| compound | functional | remark | ΔE of reaction with adsorbates at infinite separation [eV] |
|---|---|---|---|
| CH₃NHCH* ⟶ CH₃NHC* + H* at the Si-terminated (011) facet of RhSi (MnP structure type, lattice constants b < a < c) | r2SCAN+rVV10//rev-vdW-DF2 | not checked against measurements | 0.51 |